The reaction [C2H3O2]* + Hf(MeCp)2Me(OMe) → Me* + [C2H3O2]Hf(MeCp)2(OMe) (Hf(MeCp)2Me(OMe) = methoxo(methyl)bis(methylcyclopentadienyl)hafnium) at a full inhibitor layer of acetic acid (bound by AcOH + OH* → C2H3O2* + H2O; 3.4 per nm²), less one molecule per cell, on amorphous SiO₂ with 4.1×10¹⁴ OH/cm² (1.45 nm² cell) was studied in r²SCAN+rVV10 (remark: an unconfirmed saddle; one patch of a glass that a learned potential made; the slab has a lower form), where its q_Bader of the reacting Si atom at the transition state equals 3.29 e, its q_Bader of the reacting O atom at the transition state equals -1.45 e, its q_Bader of the reacting Hf atom at the transition state equals 2.37 e and its q_Bader of the reacting C atom at the transition state equals -0.56 e.

Within r²SCAN+rVV10, the reaction [C2H3O2]* + Mo(NtBu)2(NMe2)2 → NMe2* + [C2H3O2]Mo(NtBu)2(NMe2) (Mo(NtBu)2(NMe2)2 = bis(tert-butylimido)bis(dimethylamido)molybdenum) at a full inhibitor layer of acetic acid (bound by AcOH + NH2* → C2H3O2* + NH3; 4.3 per nm²), less one molecule per cell, on amorphous Si3N4 with 4.3 NH2 and 4.3 NH per nm² (1.16 nm² cell) (remark: an unconfirmed saddle; one patch of a glass that a learned potential made; the slab has a lower form) is found to have a q_Bader of the reacting Si atom at the transition state of 3.15 e, a q_Bader of the reacting O atom at the transition state of -1.45 e, a q_Bader of the reacting Mo atom at the transition state of 2.25 e and a q_Bader of the reacting N atom at the transition state of -1.21 e.